Computed values

compound  system  method  remark  result
amorphous 3:2:1 indium-gallium-zinc oxide  O atom (neighbours Zn at 2.09 Å (which has 4 O), In at 2.10 Å (7 O), In at 2.13 Å (5 O), In at 2.14 Å (6 O); 3.76 Å from the defect) at interstitial H (charge -1; as H on metal; nearest metals Zn at 1.7 Å, Zn at 1.8 Å, Ga at 3.1 Å, Zn at 3.1 Å and Ga at 3.2 Å)  r²SCAN  such values missed their lab check; a learned potential made the glass; usually not the lowest form at this charge  oxygen-17 quadrupolar coupling C_Q 2.70 MHz; EFG asymmetry parameter η 0.79
amorphous In-Ga oxide (In:Ga = 1:1)  O atom (bonded to 1 In and 2 Ga at 1.83 to 2.13 Å), defect-free, quenched sample 6  LAK on r2SCAN geometries  such values missed their lab check; a learned potential made the glass  oxygen-17 quadrupolar coupling C_Q 3.79 MHz
amorphous indium zinc oxide with an atomic In:Zn ratio of 2:1  O atom (bonded to 4 In; 3.15 Å from the defect) at interstitial H (charge -1; as H on metal; nearest metals In at 1.8 Å, In at 2.0 Å, Zn at 2.9 Å, Zn at 3.1 Å and In at 3.4 Å)  HSE06 on r2SCAN geometries  such values missed their lab check; a learned potential made the glass; usually not the lowest form at this charge  oxygen-17 quadrupolar coupling C_Q 1.63 MHz
amorphous indium zinc oxide with an atomic In:Zn ratio of 1:1  O atom (bonded to 3 In and 1 Zn; 3.12 Å from the defect) at an O vacancy (charge 0; the missing O was bonded to 2 In and 2 Zn; nearest metals In at 1.7 Å, In at 2.0 Å, Zn at 2.1 Å, Zn at 2.5 Å and In at 3.6 Å)  LAK on r2SCAN geometries  such values missed their lab check; a learned potential made the glass; the sign means little, as η is near 1  oxygen-17 quadrupolar coupling C_Q 1.38 MHz
amorphous indium gallium oxide with an atomic In:Ga ratio of 1:2  O atom (bonded to 3 Ga; 3.34 Å from the defect) at an O vacancy (charge +2; the missing O was bonded to 3 Ga; nearest metals Ga at 1.9 Å, Ga at 2.2 Å, Ga at 2.6 Å, In at 2.8 Å and Ga at 3.1 Å)  LAK on r2SCAN geometries  such values missed their lab check; a learned potential made the glass; includes a lasting rearrangement of the glass  oxygen-17 quadrupolar coupling C_Q 5.02 MHz
amorphous 2:1:3 indium-gallium-zinc oxide  O atom (bonded to 2 In and 2 Zn; 2.68 Å from the defect) at an O vacancy (charge +2; the missing O was bonded to 2 In and 2 Zn; nearest metals In at 2.4 Å, In at 2.4 Å, Zn at 2.6 Å, Zn at 3.4 Å and Zn at 3.5 Å)  r²SCAN  such values missed their lab check; a learned potential made the glass  oxygen-17 quadrupolar coupling C_Q -1.63 MHz; EFG asymmetry parameter η 0.80
amorphous 3:1:2 indium-gallium-zinc oxide  O atom (bonded to 1 In, 1 Ga and 2 Zn; 3.05 Å from the defect) at interstitial H (charge -1; as H on metal; nearest metals Ga at 1.7 Å, In at 1.9 Å, In at 2.3 Å, Zn at 3.2 Å and Ga at 3.5 Å)  LAK on r2SCAN geometries  such values missed their lab check; a learned potential made the glass; usually not the lowest form at this charge  oxygen-17 quadrupolar coupling C_Q -2.10 MHz
amorphous 1:2:1 indium-gallium-zinc oxide  O atom (bonded to 2 In and 1 Zn at 1.91 to 2.07 Å), non-defective cell, melt-quench realization 6  r2SCAN with semicore states  such values missed their lab check; a learned potential made the glass  oxygen-17 quadrupolar coupling C_Q 4.13 MHz
amorphous indium gallium oxide with an atomic In:Ga ratio of 2:1  O atom (bonded to 3 In and 1 Ga; 3.65 Å from the defect) at interstitial H (charge +1; as a hydroxyl; nearest metals In at 2.5 Å, Ga at 2.6 Å, In at 2.6 Å, Ga at 2.8 Å and In at 2.8 Å)  r²SCAN  such values missed their lab check; a learned potential made the glass  oxygen-17 quadrupolar coupling C_Q -3.17 MHz; EFG asymmetry parameter η 0.34
amorphous gallium zinc oxide with an atomic Ga:Zn ratio of 1:1  O atom (bonded to 2 Ga and 1 Zn; 3.08 Å from the defect) at an O vacancy (charge +2; the missing O was bonded to 1 Ga and 2 Zn; nearest metals Ga at 2.3 Å, Zn at 2.4 Å, Zn at 2.9 Å, Ga at 2.9 Å and Ga at 3.1 Å)  LAK on r2SCAN geometries  such values missed their lab check; a learned potential made the glass  oxygen-17 quadrupolar coupling C_Q 6.05 MHz
amorphous Ga-Zn oxide (Ga:Zn = 2:1)  O atom (bonded to 3 Ga; 3.93 Å from the defect) at an O vacancy (charge +2; the missing O was bonded to 2 Ga and 1 Zn; nearest metals Zn at 1.9 Å, Ga at 1.9 Å, Ga at 3.0 Å, Zn at 3.3 Å and Ga at 3.5 Å)  HSE06 on r2SCAN geometries  such values missed their lab check; a learned potential made the glass  oxygen-17 quadrupolar coupling C_Q 5.30 MHz
amorphous gallium zinc oxide with an atomic Ga:Zn ratio of 1:5  O atom (bonded to 1 Ga and 2 Zn at 1.80 to 1.95 Å), non-defective cell, melt-quench realization 7  r2SCAN with semicore states  such values missed their lab check; a learned potential made the glass  oxygen-17 quadrupolar coupling C_Q 6.11 MHz
amorphous 10:1:1 indium-gallium-zinc oxide  O atom (neighbours Ga at 1.88 Å (which has 4 O), In at 2.17 Å (5 O), Zn at 2.25 Å (4 O), In at 2.33 Å (6 O); 2.38 Å from the defect) at an O vacancy holding one H (charge +1; as H on metal; the missing O was bonded to 2 Ga and 1 Zn; nearest metals Ga at 1.8 Å, Zn at 1.9 Å, Ga at 2.8 Å, Ga at 3.2 Å and In at 3.5 Å)  r²SCAN  such values missed their lab check; a learned potential made the glass  oxygen-17 quadrupolar coupling C_Q 2.09 MHz; EFG asymmetry parameter η 0.74
amorphous 1:3:6 indium-gallium-zinc oxide  O atom (bonded to 1 In, 1 Ga and 2 Zn; 3.37 Å from the defect) at an O vacancy (charge +2; the missing O was bonded to 2 Ga and 1 Zn; nearest metals Ga at 2.0 Å, Zn at 2.5 Å, Zn at 3.1 Å, Ga at 3.2 Å and Zn at 3.4 Å)  r²SCAN  such values missed their lab check; a learned potential made the glass; includes a lasting rearrangement of the glass  oxygen-17 quadrupolar coupling C_Q -3.60 MHz; EFG asymmetry parameter η 0.34
amorphous 4:1:1 indium-gallium-zinc oxide  O atom (bonded to 3 In and 1 Zn at 2.08 to 2.43 Å), non-defective cell, melt-quench realization 7  r2SCAN with semicore states  such values missed their lab check; a learned potential made the glass  oxygen-17 quadrupolar coupling C_Q -3.95 MHz
amorphous gallium zinc oxide with an atomic Ga:Zn ratio of 1:2  O atom (bonded to 4 Zn; 2.89 Å from the defect) at an O vacancy (charge 0; the missing O was bonded to 1 Ga and 3 Zn; nearest metals Zn at 1.4 Å, Ga at 1.7 Å, Zn at 2.5 Å, Zn at 2.7 Å and Zn at 2.8 Å)  r²SCAN  such values missed their lab check; a learned potential made the glass; the sign means little, as η is near 1  oxygen-17 quadrupolar coupling C_Q -2.74 MHz; EFG asymmetry parameter η 0.97
amorphous indium zinc oxide with an atomic In:Zn ratio of 1:5  O atom (bonded to 2 In and 2 Zn at 2.06 to 2.22 Å), non-defective cell, melt-quench realization 5  r2SCAN with semicore states  such values missed their lab check; a learned potential made the glass  oxygen-17 quadrupolar coupling C_Q 3.74 MHz
amorphous 1:1:2 indium-gallium-zinc oxide  O atom (bonded to 2 In and 2 Zn; 2.74 Å from the defect) at an O vacancy with one H 3.1 Å away (charge -1; as H on metal; the missing O was bonded to 1 In, 1 Ga and 2 Zn; the metals nearest to the vacant site are In at 1.7 Å, In at 2.1 Å, Zn at 2.2 Å, Ga at 2.7 Å and Zn at 3.2 Å)  r²SCAN  such values missed their lab check; a learned potential made the glass; metals trap two of the electrons, and in HSE06 such forms are almost never as stable as charge +1; includes a lasting rearrangement of the glass  oxygen-17 quadrupolar coupling C_Q -2.75 MHz; EFG asymmetry parameter η 0.56
amorphous indium zinc oxide with an atomic In:Zn ratio of 5:1  O atom (bonded to 4 In; to 3 In without the defect; 2.79 Å from the defect) at interstitial H (charge -1; as H on metal; nearest metals In at 1.9 Å, In at 2.0 Å, Zn at 2.7 Å, In at 3.2 Å and In at 3.4 Å)  r²SCAN  such values missed their lab check; a learned potential made the glass; usually not the lowest form at this charge  oxygen-17 quadrupolar coupling C_Q -3.23 MHz; EFG asymmetry parameter η 0.76
amorphous In-Zn oxide (In:Zn = 1:2)  O atom (bonded to 3 In; 2.86 Å from the defect) at an O vacancy holding two H (charge 0; as two H on metals; the missing O was bonded to 2 In and 2 Zn; nearest metals Zn at 1.9 Å, In at 2.4 Å, Zn at 2.6 Å, In at 2.8 Å and Zn at 3.0 Å)  r²SCAN  such values missed their lab check; a learned potential made the glass  oxygen-17 quadrupolar coupling C_Q 4.98 MHz; EFG asymmetry parameter η 0.24
amorphous indium gallium oxide with an atomic In:Ga ratio of 1:5  O atom (bonded to 1 In and 2 Ga; to 1 In and 3 Ga without the defect; 2.95 Å from the defect) at interstitial H (charge -1; as a hydroxyl; nearest metals Ga at 2.2 Å, Ga at 2.3 Å, In at 2.7 Å, Ga at 3.3 Å and Ga at 3.6 Å)  r²SCAN  such values missed their lab check; a learned potential made the glass; the structure isn't a minimum in HSE06; it may ionize in a larger cell; metals trap two of the electrons, and in HSE06 such forms are almost never as stable as charge +1  oxygen-17 quadrupolar coupling C_Q 5.24 MHz; EFG asymmetry parameter η 0.46
amorphous In-Ga oxide (In:Ga = 3:1)  O atom (bonded to 3 In at 2.04 to 2.21 Å), defect-free, quenched sample 5  LAK on r2SCAN geometries  such values missed their lab check; a learned potential made the glass; the sign means little, as η is near 1  oxygen-17 quadrupolar coupling C_Q -4.08 MHz
amorphous gallium zinc oxide with an atomic Ga:Zn ratio of 5:1  O atom (bonded to 3 Ga; 3.56 Å from the defect) at interstitial H (charge -1; as H on metal; nearest metals Ga at 1.7 Å, Ga at 1.9 Å, Ga at 2.7 Å, Ga at 3.3 Å and Ga at 3.4 Å)  LAK on r2SCAN geometries  such values missed their lab check; a learned potential made the glass; usually not the lowest form at this charge  oxygen-17 quadrupolar coupling C_Q 5.40 MHz
amorphous 2:1:2 indium-gallium-zinc oxide  O atom (bonded to 1 In and 2 Zn; 2.98 Å from the defect) at interstitial H (charge -1; as H on metal; nearest metals In at 1.8 Å, Zn at 1.9 Å, Ga at 2.7 Å, Zn at 2.8 Å and In at 3.6 Å)  LAK on r2SCAN geometries  such values missed their lab check; a learned potential made the glass; usually not the lowest form at this charge; includes a lasting rearrangement of the glass  oxygen-17 quadrupolar coupling C_Q 4.98 MHz
amorphous In-Ga-Zn oxide (In:Ga:Zn = 2:3:1)  O atom (bonded to 2 In and 1 Zn; 3.97 Å from the defect) at an O vacancy holding two H (charge +2; as one H on metal and a hydroxyl; the missing O was bonded to 1 In and 2 Ga; nearest metals Ga at 1.9 Å, In at 1.9 Å, Ga at 3.1 Å, Ga at 3.2 Å and Ga at 3.6 Å)  LAK on r2SCAN geometries  such values missed their lab check; a learned potential made the glass; includes a lasting rearrangement of the glass  oxygen-17 quadrupolar coupling C_Q 4.43 MHz
Ga2O3 (amorphous)  O atom (neighbours Ga at 1.83 Å (which has 4 O), Ga at 2.01 Å (5 O), Ga at 2.10 Å (5 O); 2.22 Å from the defect) at an O vacancy (charge +2; the missing O was bonded to 3 Ga; nearest metals Ga at 1.8 Å, Ga at 2.5 Å, Ga at 2.5 Å, Ga at 2.5 Å and Ga at 3.1 Å)  r²SCAN  such values missed their lab check; a learned potential made the glass; includes a lasting rearrangement of the glass  oxygen-17 quadrupolar coupling C_Q 6.03 MHz; EFG asymmetry parameter η 0.45
amorphous 1:3:2 indium-gallium-zinc oxide  O atom (bonded to 2 Ga and 1 Zn; 3.13 Å from the defect) at an O vacancy (charge 0; the missing O was bonded to 2 Ga and 1 Zn; nearest metals Ga at 1.7 Å, Ga at 1.7 Å, Zn at 2.8 Å, Ga at 3.2 Å and Ga at 3.3 Å)  r²SCAN  such values missed their lab check; a learned potential made the glass  oxygen-17 quadrupolar coupling C_Q 4.76 MHz; EFG asymmetry parameter η 0.29
amorphous 1:4:1 indium-gallium-zinc oxide  O atom (bonded to 3 Ga; 3.90 Å from the defect) at interstitial H (charge -1; as a hydroxyl; nearest metals Ga at 2.4 Å, Ga at 2.5 Å, Ga at 2.6 Å, Ga at 3.0 Å and In at 3.1 Å)  LAK on r2SCAN geometries  such values missed their lab check; a learned potential made the glass; metals trap two of the electrons, and in HSE06 such forms are almost never as stable as charge +1  oxygen-17 quadrupolar coupling C_Q 3.96 MHz
amorphous 3:1:1 indium-gallium-zinc oxide  O atom (bonded to 2 In and 2 Ga; to 1 In and 2 Ga without the defect; 2.76 Å from the defect) at an O vacancy with one H 2.8 Å away (charge -1; as H on metal; the missing O was bonded to 3 In; the metals nearest to the vacant site are In at 1.6 Å, In at 1.8 Å, In at 2.3 Å, In at 3.2 Å and Ga at 3.6 Å)  HSE06 on r2SCAN geometries  such values missed their lab check; a learned potential made the glass; it may ionize in a larger cell; metals trap two of the electrons, and in HSE06 such forms are almost never as stable as charge +1  oxygen-17 quadrupolar coupling C_Q 2.94 MHz
amorphous InGaZnO4 (cooled at 3 K/ps)  O atom (bonded to 2 In and 2 Zn; 3.20 Å from the defect) at interstitial H (charge +1; as a hydroxyl; nearest metals Ga at 2.2 Å, Zn at 2.4 Å, Zn at 2.4 Å, Zn at 2.5 Å and In at 2.7 Å)  LAK on r2SCAN geometries  such values missed their lab check; a learned potential made the glass  oxygen-17 quadrupolar coupling C_Q 2.09 MHz